Pd2NiSn4 (R-3m) was studied in DFT (r2SCAN), where its unit cell dimension a equals 4.211 angstrom and its lattice parameter c equals 27.65 angstrom. An isolated sheet of AlSiTe (R-3m) (1-layer-thick film) was studied in LDA+SOC, where its electron effective mass equals 0.42 m₀. Substitutional vanadium on the Ta site in a sheet of Hf2TaS3Se3 (25% V doping) was studied in vdW-DF-C09, where its mean density of states in a window of roughly ±0.4 eV centred on EF equals 0.367 states/eV per atom, its DOS spin polarization near EF equals 16.20 %, its net spin magnetic moment per cell equals 2.143 μB and its largest on-site spin moment equals 1.877 μB. MnPtSe4 (C2/m) was studied in hybrid DFT (HSE06) (remark: not the ground state), where its largest on-site spin moment equals 3.801 μB.